BaTiSi3O9(0001)/GaAs(111)A junction, lattice match 2 by r2SCAN+rVV10 with HSE06 band edges -> valence-band offset (BaTiSi3O9 minus GaAs) -2.88 eV, conduction-band offset (BaTiSi3O9 minus GaAs) 0.884 eV
CdTe(100)/TeO2(101) junction by r2SCAN+rVV10 with HSE06 band edges -> valence-band offset (CdTe minus TeO2) 2.11 eV, conduction-band offset (CdTe minus TeO2) -0.727 eV
Sr3Ti2O7(001)/Cu2HgGeS4(001) junction by r2SCAN+rVV10 with HSE06 band edges -> valence-band offset (Sr3Ti2O7 minus Cu2HgGeS4) -1.16 eV, conduction-band offset (Sr3Ti2O7 minus Cu2HgGeS4) 1.21 eV
R-3m Ca2PI(0001) on Fm-3m CaF2(111) by r2SCAN+rVV10 with HSE06 band edges -> valence-band offset (Ca2PI minus CaF2) 4.02 eV, conduction-band offset (Ca2PI minus CaF2) -3.15 eV
I-42d SiO2(101) on R-3c Ga2O3(0001) by r2SCAN+rVV10 with HSE06 band edges -> valence-band offset (SiO2 minus Ga2O3) -0.0478 eV, conduction-band offset (SiO2 minus Ga2O3) 3.14 eV [measured: the interface of Ga2O3 with SiO2 (amorphous): conduction band offset = 3.76 eV (SiO2's edge is the higher, film, ALD SiO2 on (-201) Ga2O3 crystal, Fowler-Nordheim tunnelling); the interface of SiO2 with Ga2O3: valence band offset = 1.23 eV (Ga2O3's edge is the higher, ALD-deposited SiO2 film, XPS)]
Pnnm RuSb2(010) on Fm-3m SrF2(110) by r2SCAN+rVV10 with HSE06 band edges -> valence-band offset (RuSb2 minus SrF2) 4.22 eV, conduction-band offset (RuSb2 minus SrF2) -4.33 eV
LaOF(100)/InSb(110) junction by r2SCAN+rVV10 with HSE06 band edges -> valence-band offset (LaOF minus InSb) -2.68 eV, conduction-band offset (LaOF minus InSb) 3.63 eV
SrCuAs(11-20)/Rb2HgO2(110) junction, lattice match 2 by r2SCAN+rVV10 with HSE06 band edges -> valence-band offset (SrCuAs minus Rb2HgO2) 3.01 eV, conduction-band offset (SrCuAs minus Rb2HgO2) 0.144 eV
P-43m Cu3NbS4(110) on Pn-3m Cu2O(110) by r2SCAN+rVV10 with HSE06 band edges -> valence-band offset (Cu3NbS4 minus Cu2O) -1.10 eV, conduction-band offset (Cu3NbS4 minus Cu2O) -0.473 eV
CaHBr(001)/Ge(110) junction, lattice match 2 by r2SCAN+rVV10 with HSE06 band edges -> valence-band offset (CaHBr minus Ge) -2.86 eV, conduction-band offset (CaHBr minus Ge) 1.62 eV
Cmce P(010) on Fd-3m Si(110), fit 2 by r2SCAN+rVV10 with HSE06 band edges -> valence-band offset (P minus Si) 1.26 eV, conduction-band offset (P minus Si) 0.539 eV
La2Si2O7(011)/rhombohedral BaTiO3(11-20) junction by r2SCAN+rVV10 with HSE06 band edges -> valence-band offset (La2Si2O7 minus BaTiO3) -0.693 eV, conduction-band offset (La2Si2O7 minus BaTiO3) 2.59 eV
I41/amd BaCu2O2(001) on F-43m InP(100) by r2SCAN+rVV10 with HSE06 band edges -> valence-band offset (BaCu2O2 minus InP) -0.170 eV, conduction-band offset (BaCu2O2 minus InP) 1.03 eV
YCrO3(001)/Cu3TaS4(110) junction by r2SCAN+rVV10 with HSE06 band edges -> valence-band offset (YCrO3 minus Cu3TaS4) -0.936 eV, conduction-band offset (YCrO3 minus Cu3TaS4) 0.649 eV
MgSe2(110)/tetragonal HfO2(100) junction by r2SCAN+rVV10 with HSE06 band edges -> valence-band offset (MgSe2 minus HfO2) 2.75 eV, conduction-band offset (MgSe2 minus HfO2) -0.890 eV
F-43m BeTe(110) on I4/mmm K2HgO2(101), fit 3 by r2SCAN+rVV10 with HSE06 band edges -> valence-band offset (BeTe minus K2HgO2) -0.954 eV, conduction-band offset (BeTe minus K2HgO2) -1.86 eV
Pm-3m SrZrO3(110) on P2/c MgWO4(110) by r2SCAN+rVV10 with HSE06 band edges -> valence-band offset (SrZrO3 minus MgWO4) 0.947 eV, conduction-band offset (SrZrO3 minus MgWO4) 0.982 eV
MgAl2O4(100)/Cs2O(10-14) junction by r2SCAN+rVV10 with HSE06 band edges -> valence-band offset (MgAl2O4 minus Cs2O) -4.24 eV, conduction-band offset (MgAl2O4 minus Cs2O) 0.762 eV
Na3As(10-11)/Ba2ZrS4(001) junction by r2SCAN+rVV10 with HSE06 band edges -> valence-band offset (Na3As minus Ba2ZrS4) 1.53 eV, conduction-band offset (Na3As minus Ba2ZrS4) 0.886 eV
La2SiO5(10-1)/BaSnO3(110) junction by r2SCAN+rVV10 with HSE06 band edges -> valence-band offset (La2SiO5 minus BaSnO3) 0.316 eV, conduction-band offset (La2SiO5 minus BaSnO3) 3.97 eV
TbNiSb(110)/SnO2(110) junction by r2SCAN+rVV10 with HSE06 band edges (remark: 4f levels left out) -> valence-band offset (TbNiSb minus SnO2) 3.26 eV, conduction-band offset (TbNiSb minus SnO2) 0.852 eV
CdTe(110)/Zr3GeO8(101) junction by r2SCAN+rVV10 with HSE06 band edges -> valence-band offset (CdTe minus Zr3GeO8) 2.67 eV, conduction-band offset (CdTe minus Zr3GeO8) -1.75 eV
P63/mmc WSe2(0001) on P4/nmm PrOCl(001) by r2SCAN+rVV10 with HSE06 band edges (remark: 4f levels left out) -> valence-band offset (WSe2 minus PrOCl) 2.74 eV, conduction-band offset (WSe2 minus PrOCl) -1.74 eV
orthorhombic BaTiO3(100)/CaTe(100) junction by r2SCAN+rVV10 with HSE06 band edges -> valence-band offset (BaTiO3 minus CaTe) -3.21 eV, conduction-band offset (BaTiO3 minus CaTe) -1.72 eV
perovskite CaSnO3(010)/Cu3TaS4(100) junction, lattice match 2 by r2SCAN+rVV10 with HSE06 band edges -> valence-band offset (CaSnO3 minus Cu3TaS4) -0.685 eV, conduction-band offset (CaSnO3 minus Cu3TaS4) 0.676 eV
R-3c AlF3(01-12) on P63/mmc InSe(0001) by r2SCAN+rVV10 with HSE06 band edges -> valence-band offset (AlF3 minus InSe) -7.74 eV, conduction-band offset (AlF3 minus InSe) 1.89 eV
monoclinic Al2O3(100)/Ba3Nb2O8(01-15) junction by r2SCAN+rVV10 with HSE06 band edges -> valence-band offset (Al2O3 minus Ba3Nb2O8) 0.268 eV, conduction-band offset (Al2O3 minus Ba3Nb2O8) 0.716 eV
SrAs(10-10)/Te(10-10) junction by r2SCAN+rVV10 with HSE06 band edges -> valence-band offset (SrAs minus Te) -0.462 eV, conduction-band offset (SrAs minus Te) -0.302 eV
SiC(110) (F-43m)/BaSe3(100) junction, lattice match 2 by r2SCAN+rVV10 with HSE06 band edges -> valence-band offset (SiC minus BaSe3) -0.678 eV, conduction-band offset (SiC minus BaSe3) -0.311 eV
InGaP2(112) [zincblende (110)]/DyNiSb(110) junction by r2SCAN+rVV10 with HSE06 band edges (remark: 4f levels left out) -> valence-band offset (InGaP2 minus DyNiSb) -0.507 eV, conduction-band offset (InGaP2 minus DyNiSb) 0.841 eV
CaZnF4(001)/CaO(100) junction by r2SCAN+rVV10 with HSE06 band edges -> valence-band offset (CaZnF4 minus CaO) -4.02 eV, conduction-band offset (CaZnF4 minus CaO) -1.51 eV
Zn2V2O7(110)/MgCN2(11-20) junction by r2SCAN+rVV10 with HSE06 band edges -> valence-band offset (Zn2V2O7 minus MgCN2) -1.99 eV, conduction-band offset (Zn2V2O7 minus MgCN2) -3.57 eV